Simulation summary

With r2SCAN+rVV10, we obtain for CuIn5S8 (F-43m) a magnetic moment of 0.00 μ_B/atom.